DFT results

Compound  Space group  Case  Theory  Remark  Result
CaPd2Al3  P6/mmm  -  DFT (r2SCAN)  -  rms group velocity of electrons at the Fermi energy 6.46 10⁵ m/s; plasma energy along the a direction 5.43 eV; plasma energy along the b direction 5.43 eV; ω_p (E ∥ c) 5.90 eV
Ta3Ga2N  P4132  F interstitial defect (F_i)  DFT (r2SCAN)  -  binding energy of a single interstitial F atom 0.49 eV; excess volume of the cell with one added F atom over the pristine cell 11.1 Å³; total magnetic moment of the cell with one extra F atom relative to the pristine cell 0.00 Bohr magnetons
Ti3SiC  Cmcm  -  DFT (r2SCAN)  -  formation energy from the elements -0.87 eV/atom
wurtzite-derived Mg2PN3  -  Ge-on-P substitution (GeP)  the study of a defect (r²SCAN, against HSE06's band edges, with one trapped carrier's self-interaction removed)  -  ΔH_f of the defect at E_F = E_VBM + E_g/2 in its most favorable growth limit 0.24 eV
ordered In0.25Ga0.75Se  P63mc  -  DFT (r2SCAN)  -  high-frequency dielectric constant ε_∞ (r2SCAN) 6.97
Pb2TeO5  C2/c  neutral O monovacancy (VO)  r²SCAN+rVV10 with the RPA's correction  -  formation energy of a neutral O vacancy including the random phase approximation correction 2.02 eV
Ba2Zn5Ge3  Ibam  -  r²SCAN+rVV10  -  formation energy from the elements -0.42 eV/atom
K8Ag8Bi7AlCl40  P-1  (10-1) surface  DFT (r2SCAN)  -  specific surface energy 0.14 J/m^2
CaNbO3  Pnma  -  hybrid DFT (HSE06)  -  theoretical electronic band gap 0.35 eV
skutterudite CoAs3  -  H interstitial defect (H_i)  the study of a defect (r²SCAN, against HSE06's band edges)  -  ΔH_f of the defect at E_F = E_VBM + E_g/2 in its most favorable growth limit 1.26 eV
GeO  P212121  -  hybrid DFT (HSE06)  -  theoretical electronic band gap 1.68 eV
Tc2FeSn3  Cmmm  -  DFT (r2SCAN)  with spin-orbit coupling  decomposition energy ΔE_d (compound minus competing phases) 51 meV/atom
Mg3Al4Hf(HPO4)4(PO4)4·8H2O  P1  -  DFT (r2SCAN)  -  formation energy from the elements -2.08 eV/atom
ScMo2O6(211) slab  P42/mnm  -  DFT (r2SCAN)  -  specific surface energy 1.14 J/m^2
Sr6Ga7O16(100) slab  I-43d  -  RPBE  -  RPBE ΔE_ads(*O) 0.55 eV
Ni-lizardite (Ni3Si2O5(OH)4)  -  -  r²SCAN+U+rVV10  -  sliding energy barrier 2.50 meV Å⁻²; interlayer sliding barrier (at the harder gap if there are two) 2.50 meV Å⁻²